First-principles data

| Formula | Space group | System | Functional | Remark | Result |
|---|---|---|---|---|---|
| amorphous InGaZnO4 of low density (4.75 g/cm³) | - | O atom (bonded to 1 Ga and 3 Zn at 1.86 to 2.07 Å), defect-free, quenched sample 4 | LAK on r2SCAN geometries | such values missed their lab check; a learned potential made the glass | ¹⁷O quadrupole coupling constant (C_Q) -1.44 MHz |
| nitrogen incorporated in place of oxygen in an amorphous In-Zn-O network (In-to-Zn ratio of 1 to 3) | - | n-type limit (EF at the CBM), references ½N2 and ½O2 | r2SCAN | a learned potential made the glass; not checked against measurements, and a related check on crystals missed; a single hole may be bound too weakly | standard deviation of the defect formation energy across sites (q = 0) 0.15 eV |
| 4H-SiC | - | oxygen interstitial defect (O_i), 4H polytype, charge +1, spin 1/2, about Cs symmetry, nucleus: Si with 4 C at 1.86 to 1.89 Å, 4.41 Å from the atom with the most spin, mean of 2 alike | PBEsol on HSE06 geometries | the isotropic part lacks core polarization | Si-29 contact hyperfine constant -13.9 MHz; anisotropic ²⁹Si hyperfine constant b (A∥ = a + 2b) -1.66 MHz |
| gas-phase reaction Si(CH3)3(OCH3) + C6H5OH → Si(CH3)3(OC6H5) + CH3OH | - | second reactant: a molecular model of a phenolic hydroxyl; surface modeled: an oxidised carbon mask, or a resist | r2SCAN-D4//ωB97X-D3(BJ) | not checked against measurements | enthalpy of reaction at 298 K 2.9 kJ mol⁻¹ |
| A-type La2O3 | - | hydrogen interstitial defect (H_i), charge 0, spin 1/2, about D3d symmetry, nucleus: La with 7 O at 2.35 to 2.75 Å, 4.81 Å from the atom with the most spin, mean of 6 alike | DD-PBE0 on HSE06 geometries | this charge is never the stable one | integrated spin magnetization in the atom's Voronoi volume 0.004 electrons |
| V_GaH_3 near the interface of amorphous HfO2 on amorphous InGa3Zn2O8 | - | in the amorphous InGa3Zn2O8, 3.0 Å away from interface 1 | HSE06 | one site in one model; this method missed its lab check | isotropic O-17 hyperfine coupling constant of the atom with the largest spin density, charge state +3 -50.2 MHz |
| monoclinic HfO2 | P2_1/c | substitutional phosphorus on the oxygen site (P_O), 3-fold Hf-coordinated O site, mean distance 2.08 Å, total magnetic moment 0 μB for q = +5 and 1 μB for q = +4, metastable configuration for q = +4 | DD-r2SCAN | it has rearranged away from the named sites; one charge is never the lowest (negative U); such barriers missed their lab check, and real ones can be far lower | electron capture barrier Eb (classical, CCD, initial charge state q = +5) 1.64 eV; Marcus barrier for conduction-band electron capture by the +5 charge state 0.15 eV |
| SnCl2Br2 → SnCl2Br + Br (gas phase) | - | - | ωB97M-V//ωB97X-D3(BJ) | not checked against measurements | BDE(0 K) 2.93 eV |